First-principles data

r²SCAN+rVV10 predicts that TlRbSe5 [Cm, No. 8] has an electron mass in a direction 11° away from the perpendicular to the b–c plane of 0.19 m0, an electron effective mass at 11° from the c axis of 0.57 m0 and an electron mass parallel to the b-axis of 0.67 m0.
r2SCAN gives Ba3CaPb2O6 [P-3m1] a m_e* (∥ ab) of 0.50 m0 and an effective electron mass in the c direction of 0.97 m0.
r²SCAN+rVV10 predicts that AlRb6As3 [P2_1/m, No. 11] has an electron effective mass perpendicular to the bc plane of 0.19 m0, an effective electron mass in the c direction of 0.22 m0 and an electron mass parallel to the b-axis of 0.35 m0.
r²SCAN+U+rVV10 predicts that LiBaVCl6 [P312] has a m_e* (∥ ab) of 11 m0 and an effective electron mass in the c direction of 5.0 m0.
r²SCAN+U gives VScAc2O6 [P2_1/c, No. 14] an electron mass parallel to the b-axis of 1.0 m0 and a conduction-band effective mass along a of 1.2 m0.
r²SCAN+rVV10 gives MnLuRbSe3 [Cmcm, No. 63] an effective electron mass in the c direction of 1.6 m0, a conduction-band effective mass along a of 2.4 m0 and an electron mass parallel to the b-axis of 20 m0.
r2SCAN gives Ho3Se4O12F [P6_3mc, No. 186] a m_e* (∥ ab) of 20 m0 and an effective electron mass in the c direction of 4.7 m0.
r²SCAN+rVV10 gives Nb2OF8 [P2/c] an electron effective mass at 5° from the a axis of 6.9 m0 and an electron mass 5° off the ab-plane normal of 40 m0.
r²SCAN+rVV10 gives PuPbAg2Cl8 [P-1, No. 2] an effective mass m_n* for electrons 10° away from [110] of 17 m0 and an electron effective mass at 13° from the c axis of 48 m0.
r²SCAN+U predicts that V6CuO15 [P1, No. 1] has a conduction-band effective mass along a of 1.8 m0.
r²SCAN+rVV10 gives LaPb2TlS4 [P2/m, No. 10] an electron mass parallel to the b-axis of 0.35 m0, an effective mass m_n* for electrons 10° away from [101] of 0.82 m0 and an effective mass m_n* for electrons 11° away from [10−1] of 2.3 m0.
r²SCAN+rVV10 gives C2H8AuBrN4S2 [C2/c, No. 15] an electron effective mass at 3° from the c axis of 0.44 m0, an electron mass in a direction 3° away from the perpendicular to the b–c plane of 6.6 m0 and an electron mass parallel to the b-axis of 42 m0.
r²SCAN+rVV10 gives stannite SnCdAg2Se4 a m_e* (∥ ab) of 0.046 m0 and an effective electron mass in the c direction of 0.078 m0.
r2SCAN gives LiS2 [P21/c] an electron mass in a direction 11° away from the perpendicular to the b–c plane of 0.39 m0, an electron effective mass at 11° from the c axis of 1.5 m0 and an electron mass parallel to the b-axis of 2.3 m0.
r2SCAN predicts that ULi2GeSe4 [P2/m, No. 10] has an electron mass parallel to the b-axis of 3.2 m0 and an electron effective mass at 2° from the a axis of 4.7 m0.
r²SCAN+U gives CrFeMg14O16 [Pmmm, No. 47] an electron mass parallel to the b-axis of 15 m0 and a conduction-band effective mass along a of 38 m0.